First-principles data

Q: What does OFR2 give for cubic AlSrNaH6 (F-43m)?
A: The volume per atom is 10.9 Å³/atom.

Task: estimate the HISS result for tetragonal HgNiYGe2 (I-4m2) ((001) biaxial strain, ε = +1.5%).
Answer: volume per atom 18.6 Å³/atom